Computed values

crystal, space group, case, theory, result
Ir6WZr, P4/mmm, with the lattice vectors of TaWIr6, mBEEF, DOS within ~0.2 eV of E_F 0.338 states/eV per atom
ZnFe2MnN, P4/mmm, -, PBEsol+SOC, DOS within ~0.2 eV of E_F 1.173 states/eV per atom; maximum atom-resolved spin moment 2.820 μ_B; largest absolute orbital contribution to an atom's magnetic moment 0.068 μ_B
ordered Hf1.5Ti0.5Pd, P4mm, "(001) biaxial strain, ε = -2.4%", DFT-HSE06, DOS within ~0.2 eV of E_F 0.535 states/eV per atom; mean in-plane stress σ_∥ (positive = tensile) -3.519 GPa
InCu5, C2/m, "(001) biaxial strain, ε = +3%", DFT-r2SCAN, DOS within ~0.2 eV of E_F 0.306 states/eV per atom; strain energy 14.75 meV per atom; mean in-plane stress σ_∥ (positive = tensile) 5.366 GPa
W3Hf3Ge2Si, P-62m, -, DFT-r2SCAN, DOS within ~0.2 eV of E_F 0.891 states/eV per atom
Sn2Ti, I4/mcm, -, DFT-HSE06, DOS within ~0.2 eV of E_F 0.349 states/eV per atom
MgCuZn2, I-4m2, on the lattice of MgAgZn2, DFT (LDA), DOS within ~0.2 eV of E_F 0.262 states/eV per atom; average Fermi velocity 10.48 10⁵ m/s
Ga4N3As, P3m1, -, DFT (LDA), DOS within ~0.2 eV of E_F 0.114 states/eV per atom